TlAgPdZr (F-43m) was studied in OFR2, where its density of states within about 0.2 eV of the Fermi level equals 0.382 states/eV per atom and its mean Fermi velocity equals 5.255 10⁵ m/s.

Within SOGGA, TiHf2Te6 (C2/m) is found to have a density of states within about 0.2 eV of the Fermi level of 0.351 states/eV per atom.

Mn2C (Pnnm) was studied in DFT-LDA, where its density of states within about 0.2 eV of the Fermi level equals 1.369 states/eV per atom, its spin polarisation near the Fermi level equals 38.39 % and its largest spin moment on one atom equals 1.203 μB.

Cu6IrNi (P4/mmm) ((001) plane strained biaxially by +2%, remaining dimensions unchanged) was studied in r2SCAN meta-GGA, where its density of states within about 0.2 eV of the Fermi level equals 0.706 states/eV per atom, its energy relative to the unstrained cell equals 10.33 meV/atom and its mean in-plane stress, positive in tension equals 7.003 GPa.

cubic Laves phase Cr2Nb (uniaxial strain ε = -1% along [110]) was studied in DFT (PBEsol), where its density of states within about 0.2 eV of the Fermi level equals 1.165 states/eV per atom, its energy relative to the unstrained cell equals 0.839 meV/atom and its uniaxial stress, positive in tension equals -1.892 GPa.

Within DFT (PBEsol), PdNb2Te4 (C2/m) is found to have a density of states within about 0.2 eV of the Fermi level of 0.577 states/eV per atom, a shear modulus (Hill average) of 31.95 GPa, a Young's modulus (Hill average) of 85.41 GPa, a Poisson's ratio (Hill average) of 0.337, a longitudinal speed of sound in a polycrystal of 3.953 km/s and a transverse speed of sound in a polycrystal of 1.962 km/s.

Zn4Pt5Co (P4/mmm) (biaxial ε∥ = -0.5%, (001) plane) was studied in HSE06 hybrid DFT, where its density of states within about 0.2 eV of the Fermi level equals 0.221 states/eV per atom, its spin polarisation near the Fermi level equals -5.49 % and its largest spin moment on one atom equals 2.457 μB.

Cu8Ga (I4/mmm) was studied in DFT (PBEsol), where its density of states within about 0.2 eV of the Fermi level equals 0.325 states/eV per atom.

Within vdW-DF-cx, InGa3BBi5 (R3m) (cell parameters taken from InGa3BSb5) is found to have a density of states within about 0.2 eV of the Fermi level of 0.109 states/eV per atom.

Within r2SCAN meta-GGA, AlCoF6 (R-3) (cell parameters taken from IrAlF6) is found to have a density of states within about 0.2 eV of the Fermi level of 0.644 states/eV per atom, a spin polarisation near the Fermi level of -100 % and a largest spin moment on one atom of 3.259 μB.

NiGe (nickel germanide) (I4/mmm) was studied in DFT-LDA, where its density of states within about 0.2 eV of the Fermi level equals 0.446 states/eV per atom, its mean Fermi velocity equals 5.942 10⁵ m/s and its energy relative to the P213 structure equals -7.39 meV/atom.

NiCoCu6 (P-6m2) was studied in DFT (PBEsol), where its density of states within about 0.2 eV of the Fermi level equals 0.575 states/eV per atom, its spin polarisation near the Fermi level equals -27.70 % and its largest spin moment on one atom equals 1.664 μB.